Computed values

[HSE06 hybrid DFT] an O vacancy near the interface of Al2O3 on As-terminated In0.5Ga0.5As(001), 3.6 Å into the amorphous Al2O3 from interface 1, the upper As-terminated (001) face of In0.5Ga0.5As against Al2O3, at a site bonded to 3 Al (remark: one site in one model; shallow levels aren't counted): stable charge state across the In₀.₅Ga₀.₅As band gap = 0.00 e